With HSE06@PBE, we obtain for a sheet of Mo2SeS3 a VBM depth below vacuum of 5.8 eV. With optB88-vdW, we obtain for a freestanding sheet of Bi1 Ge1 In1 Se4 a VBM depth below vacuum of 5.9 eV. With HSE06@PBE, we obtain for a freestanding sheet of Mo1 S5 Se1 W2 (No. 8) (2 monolayers) (remark: doubtful) a VBM depth below vacuum of 5.7 eV. With DFT-PBEsol, we obtain for a cuprite-type silver oxide(111) slab (8.1 Å thick) a VBM depth below vacuum of 5.1 eV. With DFT-PBEsol, we obtain for a (001) film of Ta3N5 (about 10 Å thick, with Nb for the outermost Ta) a VBM depth below vacuum of 4.6 eV. Calculations on a Co1 O4 Sb1(110) slab (No. 74) (6.3 Å thick) with HSE03 yield a VBM depth below vacuum of 7.3 eV. Calculations on the (100) surface of NaAuO2 (C2/m) (6.0 Å film) with PBE+D4 yield a VBM depth below vacuum of 5.7 eV. With WC, we obtain for the (010) surface of In2GaAs2Sb (Imm2) (19.3 Å film) a VBM depth below vacuum of 4.6 eV.